{"formula": "SrThCl6", "sg": "R-3", "case": "(10-10) surface, 7.8 Å film", "xc": "PET-OMat-S+D3(BJ) (machine-learned potential)", "surface energy [J/m²]": 0.2}
{"formula": "LaYAgAl (110)", "sg": "No. 99", "case": "7.6 Å film", "xc": "HSE06 hybrid DFT", "remark": "doubtful: it includes the strain energy of another functional's geometry", "surface energy [J/m²]": 1.0}
{"formula": "MgAgCuIn", "sg": "F-43m", "case": "(110) surface, 9.2 Å film", "xc": "DFT-LDA", "remark": "doubtful: it includes the strain energy of another functional's geometry", "surface energy [J/m²]": 1.0}
{"formula": "HfTiMoPd (110)", "sg": "No. 99", "case": "4.6 Å film", "xc": "HSE06 hybrid DFT", "remark": "doubtful: it includes the strain energy of another functional's geometry", "surface energy [J/m²]": 2.1}
{"formula": "ZrCuGa (100)", "sg": "No. 62", "case": "12.9 Å film", "xc": "DFT (PBEsol)", "surface energy [J/m²]": 2.2}
{"formula": "TaWN (11-20)", "sg": "No. 156", "case": "6.1 Å film", "xc": "r2SCAN meta-GGA", "surface energy [J/m²]": 2.2}
{"formula": "Cs2NiCl5 (100)", "sg": "No. 107", "case": "7.2 Å film", "xc": "PET-OMat-S (machine-learned potential)", "surface energy [J/m²]": 0.1}
{"formula": "MgZn2Te3 (100)", "sg": "No. 119", "case": "4.4 Å film", "xc": "DFT (PBEsol)", "surface energy [J/m²]": 0.3}
{"formula": "HgZn3S4 (11-20)", "sg": "No. 156", "case": "5.8 Å film", "xc": "PET-OMAD-S (machine-learned potential)", "surface energy [J/m²]": 0.4}
{"formula": "Y4Ag2ZnAl (10-10)", "sg": "No. 166", "case": "7.3 Å film", "xc": "BEEF-vdW", "remark": "doubtful: it includes the strain energy of another functional's geometry", "surface energy [J/m²]": 1.2}
{"formula": "Hg3STe2 (100)", "sg": "No. 44", "case": "8.9 Å film", "xc": "vdW-DF-cx", "remark": "doubtful: it includes the strain energy of another functional's geometry", "surface energy [J/m²]": 0.2}
{"formula": "SrRhGe3", "sg": "I4mm", "case": "(100) surface, 4.4 Å film", "xc": "PET-OMat-S (machine-learned potential)", "surface energy [J/m²]": 0.7}
{"formula": "WV2IrO8 (100)", "sg": "No. 44", "case": "9.8 Å film", "xc": "HSE06 hybrid DFT", "remark": "doubtful: it includes the strain energy of another functional's geometry", "surface energy [J/m²]": 1.2}
{"formula": "Sn4GeTe5", "sg": "I4", "case": "(110) surface, 13.9 Å film", "xc": "r2SCAN meta-GGA", "surface energy [J/m²]": 0.2}
{"formula": "Rh3Ni", "sg": "Pm-3m", "case": "(111) surface, 4.3 Å film", "xc": "DFT-LDA", "remark": "doubtful: it includes the strain energy of another functional's geometry", "surface energy [J/m²]": 2.6}
{"formula": "PdAu (100)", "sg": "No. 51", "case": "7.0 Å film", "xc": "EAM (force field)", "surface energy [J/m²]": 1.2}
{"formula": "RuIr2Co (110)", "sg": "No. 123", "case": "7.5 Å film", "xc": "r2SCAN meta-GGA", "remark": "doubtful", "surface energy [J/m²]": 3.0}
{"formula": "Ag3In2Sn2", "sg": "C2/m", "case": "(001) surface, 9.6 Å film", "xc": "PET-MAD-S 1.6 (machine-learned potential)", "surface energy [J/m²]": 0.5}
{"formula": "P4N6O (010)", "sg": "No. 58", "case": "10.3 Å film", "xc": "BLYP", "remark": "doubtful: it includes the strain energy of another functional's geometry", "surface energy [J/m²]": 1.0}
{"formula": "CoCuSn6 (10-10)", "sg": "No. 148", "case": "3.5 Å film", "xc": "BEEF-vdW", "remark": "doubtful: it includes the strain energy of another functional's geometry", "surface energy [J/m²]": 0.5}
{"formula": "V10Mo (001)", "sg": "No. 12", "case": "5.6 Å film", "xc": "MACE-MPA-0 (machine-learned potential)", "surface energy [J/m²]": 2.9}
{"formula": "Ca2MgCu4 (101)", "sg": "No. 140", "case": "15.0 Å film", "xc": "PET-OMAD-S (machine-learned potential)", "surface energy [J/m²]": 0.9}
{"formula": "W5Mo3 (10-10)", "sg": "No. 155", "case": "4.1 Å film", "xc": "r2SCAN meta-GGA", "surface energy [J/m²]": 3.4}
{"formula": "BaSrPtSi (11-20)", "sg": "No. 160", "case": "4.3 Å film", "xc": "r2SCAN+SOC", "remark": "doubtful: it includes the strain energy of another functional's geometry", "surface energy [J/m²]": 0.6}